{"formula": "Li2HfTa", "sg": "Pmm2", "xc": "RPBE", "mean density of states in a window of roughly ±0.2 eV centred on E_F [states/eV per atom]": 0.611, "avg. Fermi velocity v_F [10⁵ m/s]": 4.581}
{"formula": "PdBi2MnO6", "sg": "C2/c", "xc": "DFT-r2SCAN", "net magnetization [Bohr magnetons per atom]": 0.00}